First-principles data

With HSE06 ΔSCF on r2SCAN geometries, we obtain for an O atom (neighbours Ga at 1.80 Å (which has 4 O), Zn at 1.90 Å (4 O), Zn at 2.01 Å (4 O); 1.72 Å from the defect) at an O vacancy (charge +2; the missing O was bonded to 1 In, 1 Ga and 1 Zn; nearest metals Zn at 1.7 Å, In at 2.3 Å, Ga at 2.3 Å, Ga at 3.3 Å and Zn at 3.5 Å) in amorphous InGaZnO4 of low density (4.75 g/cm³) (remark: not checked against measurements; a learned potential made the glass; without the cell's charged background, about 0.2 eV higher per unit of positive charge) an O 1s core-level binding energy shift relative to the O average in the defect-free film of 0.70 eV.
With HSE06 ΔSCF, we obtain for an O atom (bonded to 2 Si at 1.63 to 1.64 Å with an angle of 144°; 3.3 Å from the defect's centre; 0.9 Å into the amorphous SiO2 from the interface) at a Si dangling bond (backed by three Si, a centre of the Pb family) (charge +1; 1.0 Å into the Si from the interface) in a stack of SiO2 on Si(110) (remark: atoms' shifts narrowly missed their lab check; one small model of the interface) an O 1s binding energy shift with respect to the same atom without the defect of 0.48 eV.
Calculations on an O atom (bonded to 1 H at 0.97 Å and 2 Si at 1.78 Å; 1.9 Å from the defect's centre; 2.8 Å into the amorphous SiO2 from the interface at the Ga face (0001) of GaN) at a Ga dangling bond (backed by three N) with added H (charge +2; 1.1 Å into the amorphous SiO2 from the interface at the Ga face (0001) of GaN) in a stack of SiO2/GaN (polar faces) with r2SCAN ΔSCF on HSE06 geometries (remark: atoms' shifts narrowly missed their lab check; one small model of the interface; the passivant doesn't stay bonded at the defect; a bond of the stack has broken; the defect has rebonded away from its first site) yield an O 1s binding energy shift with respect to the same atom without the defect of 4.45 eV.
With HSE06 ΔSCF on r2SCAN geometries, we obtain for Si-site Pb (Pb_Si) in low quartz (silica) (charge 0, atom: O with 1 Si at 1.62 Å and 1 Pb at 2.01 Å, 2.0 Å from the defect) (remark: such values missed their lab check) a ΔE_B(O 1s) relative to the perfect crystal of -0.85 eV.
Calculations on P on Si's site in Si2N2O (space group Cmc21) (charge +1, atom: O with 1 P at 1.56 Å and 1 Si at 1.69 Å, 1.6 Å from the defect) with r2SCAN ΔSCF (remark: such values missed their lab check) yield a ΔE_B(O 1s) relative to the perfect crystal of 1.75 eV, an initial-state O 1s binding-energy shift with respect to the pristine crystal of 1.84 eV and a final-state term of the O 1s CLS (referenced to the defect-free bulk) of -0.09 eV.
With r2SCAN ΔSCF on HSE06 geometries, we obtain for an O atom (bonded to 4 Hf at 2.09 to 2.26 Å; 5.3 Å into the orthorhombic HfO2 from the interface) in a stack of o-HfO2(100) on a-SiO2 (remark: atoms' shifts narrowly missed their lab check; one small model of the interface) an O 1s BE shift (vs. mean line inside orthorhombic HfO2) of 0.26 eV.
With r2SCAN ΔSCF, we obtain for an O atom (neighbours In at 2.07 Å (which has 5 O), Zn at 2.08 Å (4 O), In at 2.17 Å (5 O); 2.79 Å from the defect) at an O vacancy holding one H (charge +1; as H on metal; the missing O was bonded to 3 In and 1 Ga; nearest metals Ga at 1.9 Å, In at 2.2 Å, In at 2.4 Å, In at 2.5 Å and Ga at 3.4 Å) in amorphous In-Ga-Zn oxide (In:Ga:Zn = 2:1:2) (remark: not checked against measurements; a learned potential made the glass; without the cell's charged background, about 0.2 eV higher per unit of positive charge) an O 1s core-level binding energy shift relative to the O average in the defect-free film of -0.48 eV.
With HSE06 ΔSCF on r2SCAN geometries, we obtain for a Rh interstitial defect (Rh_i) in baddeleyite-type hafnium oxide (charge -1, atom: O with 1 Rh at 2.02 Å and 3 Hf at 2.10 to 2.19 Å, 2.0 Å from the defect) (remark: such values missed their lab check) an O 1s core-level shift relative to the same site in the perfect crystal of 0.24 eV and a ΔE_B(O 1s) relative to the perfect-crystal O site average of -0.02 eV.
Calculations on an O atom (bonded to 3 Al at 1.85 to 1.99 Å; 3.4 Å from the defect's centre; 1.6 Å into the amorphous Al2O3 from the interface) at interstitial H (charge +1; 2.2 Å into the amorphous Al2O3 from the interface) in a stack of amorphous ZrO2 on amorphous Al2O3 with PBEsol ΔSCF on HSE06 geometries (remark: atoms' shifts narrowly missed their lab check; one small model of the interface; includes a wider rearrangement of the stack) yield an O 1s binding energy shift with respect to the same atom without the defect of 0.07 eV, an initial-state O 1s binding energy shift relative to the same atom in the defect-free structure of 0.12 eV and a final-state contribution to the O 1s core-level shift relative to the same atom without the defect of -0.05 eV.
Calculations on an O atom (bonded to 2 Hf at 2.00 to 2.03 Å and 1 Ti at 2.15 Å; 2.9 Å from the defect's centre; 2.1 Å into the monoclinic HfO2(001) from the electrode's outer plane) at interstitial N (0.4 Å outside the electrode's outer plane) in a stack of (001)-oriented monoclinic HfO2 between (001)-oriented Ti3AlC electrodes with PBEsol ΔSCF on r2SCAN geometries (remark: atoms' shifts narrowly missed their lab check; one small model of the interface; the stack's own moments are left out) yield an O 1s binding energy shift with respect to the same atom without the defect of -0.08 eV, an initial-state O 1s binding energy shift relative to the same atom in the defect-free structure of -0.17 eV and a final-state contribution to the O 1s core-level shift relative to the same atom without the defect of 0.09 eV.
Calculations on an O atom (in Cl3OW; bonded to W, and to Ir of the surface) of reacted WOCl4 (split into Cl3OW (on Ir) and Cl (on Ir)) on bare (111)-oriented iridium surface (at a coverage of 0.98/nm²) with PBEsol ΔSCF on r2SCAN+rVV10 geometries (remark: not checked against measurements; other products may be lower) yield a ΔBE(O 1s) vs. O bonded to W in WOCl4(g) (adsorbate-free surface work function Φ added) of -2.73 eV.
With RPBE ΔSCF on r2SCAN+rVV10 geometries, we obtain for an O atom (bonded to 3 Cu of the surface) of the adsorbed product of the step RuO4 → RuO3* + O* on bare Cu(111) (coverage 1.14 per nm²) (remark: not checked against measurements; the product may have lower forms) a ΔBE(O 1s) vs. O bonded to Ru in RuO4(g) (adsorbate-free surface work function Φ added) of -5.72 eV.
Calculations on an O atom (neighbours Ga at 1.85 Å (which has 4 O), In at 2.09 Å (4 O), In at 2.11 Å (3 O); 3.23 Å from the defect) at an O vacancy holding one H (charge -1; as H on metal; the missing O was bonded to 3 In; nearest metals In at 2.1 Å, In at 2.1 Å, In at 3.1 Å, In at 3.6 Å and Ga at 3.7 Å) in amorphous In-Ga-Zn-O (In:Ga:Zn = 10:1:1) with r2SCAN ΔSCF (remark: not checked against measurements; a learned potential made the glass; it may ionize in a larger cell; metals trap two of the electrons, and in HSE06 such forms are almost never as stable as charge +1; includes a lasting rearrangement of the glass; without the cell's charged background, about 0.2 eV higher per unit of positive charge) yield an O 1s core-level binding energy shift relative to the O average in the defect-free film of 0.24 eV.
With r2SCAN ΔSCF, we obtain for Y-site Al (Al_Y) in C-type yttrium oxide (charge 0, on the Y site with 6 O at 2.25 to 2.33 Å, atom: O with 1 Al at 1.85 Å and 3 Y at 2.36 to 2.40 Å, 1.8 Å from the defect) (remark: such values missed their lab check) a ΔE_B(O 1s) relative to the perfect crystal of 0.35 eV, an initial-state O 1s binding-energy shift with respect to the pristine crystal of 0.15 eV and a final-state term of the O 1s CLS (referenced to the defect-free bulk) of 0.20 eV.
With HSE06 ΔSCF on r2SCAN geometries, we obtain for an O atom (of a hydroxyl; neighbours Ga at 1.91 Å (which has 4 O), Ga at 1.97 Å (5 O); H at 0.999 Å; 1.0 Å from the defect) at interstitial H (charge +1; as a hydroxyl; nearest metals Ga at 2.3 Å, Ga at 2.4 Å, Ga at 2.5 Å, In at 3.1 Å and In at 3.2 Å) in amorphous In-Ga oxide (In:Ga = 1:5) (remark: a learned potential made the glass; without the cell's charged background, about 0.2 eV higher per unit of positive charge) an O 1s core-level binding energy shift relative to the O average in the defect-free film of 1.61 eV.
With LAK ΔSCF on r2SCAN geometries, we obtain for an O atom (neighbours Zn at 1.96 Å (which has 4 O), Zn at 2.02 Å (4 O), In at 2.09 Å (4 O), Zn at 2.10 Å (4 O); 2.3 Å from the defect) at an O vacancy (charge 0; the missing O was bonded to 2 In and 2 Zn; nearest metals Zn at 2.1 Å, In at 2.3 Å, Zn at 2.3 Å, In at 2.5 Å and Zn at 2.9 Å) in amorphous In-Ga-Zn-O (In:Ga:Zn = 5:1:6) (remark: not checked against measurements; a learned potential made the glass; it may ionize in a larger cell) an O 1s core-level binding energy shift relative to the O average in the defect-free film of 0.07 eV.